Within r2SCAN, MgCrSe2 [P4/mmm, #123] is found to have an unscreened free-carrier plasma energy ħω_p of 3.43 eV, a lowest plasmon frequency of 1.60 eV, a width of the transparent region above the plasmon frequency of 0.65 eV, a fraction of incident sunlight absorbed by an opaque specimen of 64 %, a visible light transmission (VLT) through a 10 nm film of 87 % and a hyperbolic window width of 0.00 eV.

Within r2SCAN, V2FeGa [F-43m, #216] is found to have an unscreened free-carrier plasma energy ħω_p of 1.51 eV, a lowest plasmon frequency of 16.64 eV, a fraction of incident sunlight absorbed by an opaque specimen of 44 %, a visible light transmission (VLT) through a 10 nm film of 18 % and an average interband dielectric loss factor ε″ over the 800–2500 nm band of 32.

Within r2SCAN, Ti2Au6In [C2/m] is found to have an unscreened free-carrier plasma energy ħω_p of 2.87 eV, a minimum unscreened plasma energy over polarizations of 2.47 eV, a lowest plasmon frequency of 11.24 eV, a fraction of incident sunlight absorbed by an opaque specimen of 44 %, a visible light transmission (VLT) through a 10 nm film of 18 % and a hyperbolic window width of 0.00 eV.

MgIrPt2 [Cmmm] was studied in r2SCAN, where its unscreened free-carrier plasma energy ħω_p equals 7.26 eV, its minimum unscreened plasma energy over polarizations equals 6.40 eV, its localized surface plasmon resonance quality factor −ε_1/ε_2 at 633 nm equals 0.57, its fraction of incident sunlight absorbed by an opaque specimen equals 27 %, its visible light transmission (VLT) through a 10 nm film equals 20 % and its hyperbolic window width equals 0.00 eV.

Zr3Zn [Pm-3n, #223] was studied in r2SCAN, where its unscreened free-carrier plasma energy ħω_p equals 3.66 eV, its lowest plasmon frequency equals 16.17 eV, its localized surface plasmon resonance quality factor −ε_1/ε_2 at 633 nm equals 0.46, its fraction of incident sunlight absorbed by an opaque specimen equals 32 %, its visible light transmission (VLT) through a 10 nm film equals 20 % and its average interband dielectric loss factor ε″ over the 800–2500 nm band equals 66.

SmPdSn [Pnma, #62] was studied in r2SCAN, where its unscreened free-carrier plasma energy ħω_p equals 3.50 eV, its minimum unscreened plasma energy over polarizations equals 3.17 eV, its lowest plasmon frequency equals 13.50 eV, its fraction of incident sunlight absorbed by an opaque specimen equals 51 %, its visible light transmission (VLT) through a 10 nm film equals 37 % and its hyperbolic window width equals 0.00 eV.

Within r2SCAN, La3Pd2Au [R-3c] is found to have an unscreened free-carrier plasma energy ħω_p of 2.61 eV, a minimum unscreened plasma energy over polarizations of 2.30 eV, a lowest plasmon frequency of 10.93 eV, a localized surface plasmon resonance quality factor −ε_1/ε_2 at 633 nm of 0.59, a fraction of incident sunlight absorbed by an opaque specimen of 42 % and a visible light transmission (VLT) through a 10 nm film of 37 %.

Ni4Zn3In [R-3m, #166] was studied in r2SCAN, where its unscreened free-carrier plasma energy ħω_p equals 5.97 eV, its minimum unscreened plasma energy over polarizations equals 5.88 eV, its lowest plasmon frequency equals 13.48 eV, its localized surface plasmon resonance quality factor −ε_1/ε_2 at 633 nm equals 0.53, its fraction of incident sunlight absorbed by an opaque specimen equals 38 % and its visible light transmission (VLT) through a 10 nm film equals 42 %.

PdPtAuB [R3m, #160] was studied in r2SCAN, where its unscreened free-carrier plasma energy ħω_p equals 4.76 eV, its minimum unscreened plasma energy over polarizations equals 4.07 eV, its lowest plasmon frequency equals 21.21 eV, its localized surface plasmon resonance quality factor −ε_1/ε_2 at 633 nm equals 0.22, its fraction of incident sunlight absorbed by an opaque specimen equals 42 % and its visible light transmission (VLT) through a 10 nm film equals 27 %.

Within r2SCAN, Zn7Ga3 [P-1, #2] is found to have an unscreened free-carrier plasma energy ħω_p of 8.14 eV, a minimum unscreened plasma energy over polarizations of 6.46 eV, a lowest plasmon frequency of 12.99 eV, a localized surface plasmon resonance quality factor −ε_1/ε_2 at 633 nm of 0.57, a fraction of incident sunlight absorbed by an opaque specimen of 20 % and a visible light transmission (VLT) through a 10 nm film of 9 %.

YNi3P2 [C2/m, #12] was studied in r2SCAN, where its unscreened free-carrier plasma energy ħω_p equals 3.24 eV, its minimum unscreened plasma energy over polarizations equals 2.81 eV, its lowest plasmon frequency equals 18.66 eV, its fraction of incident sunlight absorbed by an opaque specimen equals 46 %, its visible light transmission (VLT) through a 10 nm film equals 34 % and its hyperbolic window width equals 0.00 eV.

Within r2SCAN+rVV10, BaCuS3 [P21, #4] is found to have an unscreened free-carrier plasma energy ħω_p of 1.56 eV, a minimum unscreened plasma energy over polarizations of 1.07 eV, a lowest plasmon frequency of 13.31 eV, a fraction of incident sunlight absorbed by an opaque specimen of 78 %, a visible light transmission (VLT) through a 10 nm film of 76 % and a hyperbolic window width of 0.00 eV.